DFT results

* the aqueous cleavage of the Si-O bond of SiH3-OSiH3 (a cluster model of hydrogen silsesquioxane) by acid hydrolysis with H3O⁺, 3 further explicit waters, etchant at 1 mol/L, associative path: DLPNO-CCSD(T)/CBS//B3LYP-D4 plus ωB97M-V/SMD solvation (remark: this method missed its lab check; probably too high, as the hydronium must stay beside the bond) Gibbs energy of the reactant complex relative to the separated reactants (25 °C) 39.0 kJ/mol, Gibbs energy of the first intermediate relative to the separated reactants (adduct, 25 °C) 74.7 kJ/mol, Gibbs energy of the second transition state relative to the separated reactants (H transfer, 25 °C) 77.5 kJ/mol, Gibbs energy of the second intermediate relative to the separated reactants (adduct, 25 °C) 73.2 kJ/mol, Gibbs energy of the third transition state relative to the separated reactants (Si-O breaks and H transfer, 25 °C) 78.3 kJ/mol, Gibbs energy of the product complex relative to the separated reactants (25 °C) 52.7 kJ/mol
* Si-Si bond cleavage in SiH2(OH)-SiH2OH (a cluster model of silicon) by HF2⁻ in aqueous solution, 3 further explicit waters, etchant at 1 mol/L, associative path: PBE0-D3(BJ)/SMD//B3LYP-D4 (remark: this method missed its lab check) Gibbs energy of the reactant complex relative to the separated reactants (25 °C) 8.0 kJ/mol, Gibbs energy of the first transition state relative to the separated reactants (Si-F forms and 2 H transfers, 25 °C) 44.0 kJ/mol, Gibbs energy of the first intermediate relative to the separated reactants (adduct, 25 °C) 28.3 kJ/mol, Gibbs energy of the second transition state relative to the separated reactants (Si-Si breaks, 25 °C) 68.6 kJ/mol, Gibbs energy of the second intermediate relative to the separated reactants (with the bond broken and a new group on the center, 25 °C) 56.1 kJ/mol, Gibbs energy of the product complex relative to the separated reactants (25 °C) -104.1 kJ/mol
* SiH2-Si bond hydrolysis on model Si(100) (edge of a Si10 cage, H caps, water as reactant and solvent), 3 further explicit waters, in pure water, direct path with no adduct: ωB97M-V/C-PCM//B3LYP-D4 (remark: this method missed its lab check) Gibbs energy of the reactant complex relative to the separated reactants (25 °C) 30.2 kJ/mol, Gibbs energy of the intermediate relative to the separated reactants (with the bond broken and a new group on the center, 25 °C) 113.7 kJ/mol, Gibbs energy of the second transition state relative to the separated reactants (2 H transfers, 25 °C) 116.2 kJ/mol, Gibbs energy of the product complex relative to the separated reactants (25 °C) -23.3 kJ/mol
* F⁻-induced Si–N bond scission in the SiCN model cluster Si(NH2)3-NHCH3 in water, 3 further explicit waters, etchant at 1 mol/L, associative path: ωB97M-V/C-PCM//B3LYP-D4 (remark: this method missed its lab check) Gibbs energy of the reactant complex relative to the separated reactants (25 °C) 33.0 kJ/mol, Gibbs energy of the first transition state relative to the separated reactants (Si-F forms, 25 °C) 75.4 kJ/mol, Gibbs energy of the first intermediate relative to the separated reactants (adduct, 25 °C) 56.3 kJ/mol, Gibbs energy of the second intermediate relative to the separated reactants (adduct, 25 °C) 40.6 kJ/mol, Gibbs energy of the third transition state relative to the separated reactants (Si-N breaks, 25 °C) 67.7 kJ/mol, Gibbs energy of the product complex relative to the separated reactants (25 °C) 10.3 kJ/mol
* wet-etch step in which aqueous H3O⁺ hydrolyzes the Si-C bond of a Si(OH)F2-CH2SiH3 cluster representing SiC or SiCO, 3 further explicit waters, etchant at 1 mol/L, associative path: DLPNO-CCSD(T)/CBS//B3LYP-D4 plus ωB97M-V/SMD solvation (remark: this method missed its lab check; probably too high, as the hydronium must stay beside the bond) Gibbs energy of the reactant complex relative to the separated reactants (25 °C) 35.9 kJ/mol, Gibbs energy of the first transition state relative to the separated reactants (Si-O forms, 25 °C) 66.3 kJ/mol, Gibbs energy of the second transition state relative to the separated reactants (Si-C breaks and 3 H transfers, 25 °C) 201.1 kJ/mol, Gibbs energy of the product complex relative to the separated reactants (25 °C) -31.5 kJ/mol
* the aqueous cleavage of the Ge-Si bond of Ge(GeH3)2(OH)-SiH3 (a cluster model of SiGe) by OH⁻, 3 further explicit waters, etchant at 1 mol/L, associative path: ωB97M-V/C-PCM//B3LYP-D4 (remark: this method missed its lab check) Gibbs energy of the reactant complex relative to the separated reactants (25 °C) 12.1 kJ/mol, Gibbs energy of the first transition state relative to the separated reactants (Ge-O forms and H transfer, 25 °C) 28.1 kJ/mol, Gibbs energy of the first intermediate relative to the separated reactants (adduct, 25 °C) 28.3 kJ/mol, Gibbs energy of the second transition state relative to the separated reactants (Ge-Si breaks, 25 °C) 72.7 kJ/mol, Gibbs energy of the second intermediate relative to the separated reactants (with the bond broken and a new group on the center, 25 °C) 69.6 kJ/mol, Gibbs energy of the third transition state relative to the separated reactants (H transfer, 25 °C) 84.8 kJ/mol
* splitting of the Si–O linkage of Si(NHSiH3)2(OH)-OSiH3 (a molecular model of silicon oxynitride) by a molecule of H3PO4 in aqueous media, 3 further explicit waters, etchant at 1 mol/L, associative path: r²SCAN-D4/SMD//B3LYP-D4 (remark: this method missed its lab check) Gibbs energy of the reactant complex relative to the separated reactants (25 °C) 8.4 kJ/mol, Gibbs energy of the first transition state relative to the separated reactants (Si-O forms, 25 °C) 44.0 kJ/mol, Gibbs energy of the first intermediate relative to the separated reactants (adduct, 25 °C) 8.1 kJ/mol, Gibbs energy of the second transition state relative to the separated reactants (H transfer, 25 °C) 16.4 kJ/mol, Gibbs energy of the second intermediate relative to the separated reactants (adduct, 25 °C) -0.5 kJ/mol, Gibbs energy of the third transition state relative to the separated reactants (Si-O forms, 25 °C) 40.4 kJ/mol
* Si–O hydrolysis (cluster: Si(OSiH3)2(OCH3)-OSiH3, model for: SiO2, reagent and solvent: water), 3 further explicit waters, in pure water, associative path: LC-ωPBE-D3(BJ)/SMD//B3LYP-D4 (remark: this method missed its lab check) Gibbs energy of the reactant complex relative to the separated reactants (25 °C) 21.4 kJ/mol, Gibbs energy of the first transition state relative to the separated reactants (Si-O forms, 25 °C) 61.9 kJ/mol, Gibbs energy of the first intermediate relative to the separated reactants (adduct, 25 °C) 57.5 kJ/mol, Gibbs energy of the second intermediate relative to the separated reactants (adduct, 25 °C) 84.5 kJ/mol, Gibbs energy of the third intermediate relative to the separated reactants (adduct, 25 °C) 73.3 kJ/mol, Gibbs energy of the fourth intermediate relative to the separated reactants (adduct, 25 °C) 72.9 kJ/mol
* the aqueous cleavage of the Al-O bond of Al(OH)2(H2O)-OAl(OH)2(H2O) (a cluster model of Al2O3) by HCl, 3 further explicit waters, etchant at 1 mol/L, its parts already together, a path on which the metal first binds the new group: r²SCAN-D4/SMD//B3LYP-D4 (remark: this method missed its lab check; includes the metal's uptake of water; the metal may hold too few waters; forms with a further bridge, which can be much lower, were left out) Gibbs energy of the reactant complex relative to the separated reactants (25 °C) -53.8 kJ/mol, Gibbs energy of the first transition state relative to the separated reactants (Al-Cl forms, 25 °C) -12.8 kJ/mol, Gibbs energy of the intermediate relative to the separated reactants (with the bond whole and a new group other than water on the metal, 25 °C) -32.2 kJ/mol, Gibbs energy of the second transition state relative to the separated reactants (Al-O breaks, 25 °C) 4.5 kJ/mol, Gibbs energy of the product complex relative to the separated reactants (25 °C) -19.9 kJ/mol
* aqueous cleavage of the As-O bond of As(OH)2-OAs(OH)2 (a cluster model of the native oxide of a III-V compound of As) by H3PO4, 3 further explicit waters, etchant at 1 mol/L, direct path with no adduct: PBE0-D3(BJ)/SMD//B3LYP-D4 (remark: this method missed its lab check) Gibbs energy of the reactant complex relative to the separated reactants (25 °C) 23.1 kJ/mol, Gibbs energy of the transition state relative to the separated reactants (As-O forms and As-O breaks, 25 °C) 59.8 kJ/mol, Gibbs energy of the product complex relative to the separated reactants (25 °C) 10.0 kJ/mol
* the aqueous cleavage of the Si-C bond of SiF3-CH3 (a cluster model of a low-k organosilicate) by F⁻, no further explicit waters, etchant at 1 mol/L, associative path: r²SCAN-D4/SMD//B3LYP-D4 (remark: this method missed its lab check; with so few waters the separated reactants lie too high, so the etchant seems too reactive) Gibbs energy of the reactant complex relative to the separated reactants (25 °C) 13.5 kJ/mol, Gibbs energy of the intermediate relative to the separated reactants (adduct, 25 °C) -88.5 kJ/mol
* the aqueous cleavage of the Si-N bond of Si(NHSiH3)2(NH2)-NH2 (a cluster model of silicon nitride) by OH⁻, 3 further explicit waters, etchant at 1 mol/L, associative path: ωB97M-V/C-PCM//B3LYP-D4 (remark: this method missed its lab check) Gibbs energy of the reactant complex relative to the separated reactants (25 °C) 34.5 kJ/mol, Gibbs energy of the first transition state relative to the separated reactants (Si-O forms, 25 °C) 61.6 kJ/mol, Gibbs energy of the first intermediate relative to the separated reactants (adduct, 25 °C) 38.4 kJ/mol, Gibbs energy of the second intermediate relative to the separated reactants (adduct, 25 °C) 16.2 kJ/mol, Gibbs energy of the product complex relative to the separated reactants (25 °C) -37.8 kJ/mol
* reaction of HCl with Ga(OH)F(H2O)–OGa(OH)2(H2O) (model compound for Ga2O3) that cleaves the Ga–O linkage in aqueous solution, 3 further explicit waters, etchant at 1 mol/L, its parts already together, a path on which the metal first binds the new group: PBE0-D3(BJ)/SMD//B3LYP-D4 (remark: this method missed its lab check; includes the metal's uptake of water; the metal may hold too few waters; forms with a further bridge, which can be much lower, were left out) Gibbs energy of the reactant complex relative to the separated reactants (25 °C) -37.5 kJ/mol, Gibbs energy of the first transition state relative to the separated reactants (Ga-Cl forms, 25 °C) -16.3 kJ/mol, Gibbs energy of the intermediate relative to the separated reactants (with the bond whole and a new group other than water on the metal, 25 °C) -54.0 kJ/mol, Gibbs energy of the second transition state relative to the separated reactants (Ga-O breaks, 25 °C) -10.3 kJ/mol, Gibbs energy of the product complex relative to the separated reactants (25 °C) -40.7 kJ/mol
* joint attack of aqueous HF and H3O⁺ on cluster-modeled low-k organosilicate (Si(CH3)3-OH) with Si-O bond rupture, 3 further explicit waters, etchant at 1 mol/L, its parts already together, direct path with no adduct: LC-ωPBE-D3(BJ)/SMD//B3LYP-D4 (remark: this method missed its lab check) Gibbs energy of the reactant complex relative to the separated reactants (25 °C) 22.7 kJ/mol, Gibbs energy of the transition state relative to the separated reactants (Si-F forms, Si-O breaks and 3 H transfers, 25 °C) 59.6 kJ/mol, Gibbs energy of the product complex relative to the separated reactants (25 °C) -6.3 kJ/mol
* breaking of the Si–N bond by two molecules of aqueous HF in a Si(OH)3-NHSiH3 cluster representing silicon nitride, 3 further explicit waters, etchant at 1 mol/L, its parts already together, associative path: PBE0-D3(BJ)/SMD//B3LYP-D4 (remark: this method missed its lab check) Gibbs energy of the reactant complex relative to the separated reactants (25 °C) 15.9 kJ/mol, Gibbs energy of the first transition state relative to the separated reactants (Si-F forms and H transfer, 25 °C) 38.1 kJ/mol, Gibbs energy of the intermediate relative to the separated reactants (adduct, 25 °C) -3.5 kJ/mol, Gibbs energy of the second transition state relative to the separated reactants (Si-N breaks, 25 °C) 4.9 kJ/mol, Gibbs energy of the product complex relative to the separated reactants (25 °C) -49.1 kJ/mol
* aqueous cleavage of the Si-O bond of Si(CH3)2(CH2OC(O)(C(CH3)(=CH2)))-OCH2CH3 by acid hydrolysis with H3O⁺, 3 further explicit waters, etchant at 1 mol/L, associative path: ωB97M-V/C-PCM//B3LYP-D4 (remark: this method missed its lab check) Gibbs energy of the reactant complex relative to the separated reactants (25 °C) 23.0 kJ/mol, Gibbs energy of the first transition state relative to the separated reactants (Si-O forms and H transfer, 25 °C) 64.6 kJ/mol, Gibbs energy of the intermediate relative to the separated reactants (adduct, 25 °C) 53.3 kJ/mol, Gibbs energy of the second transition state relative to the separated reactants (Si-O breaks and H transfer, 25 °C) 66.8 kJ/mol, Gibbs energy of the product complex relative to the separated reactants (25 °C) 15.1 kJ/mol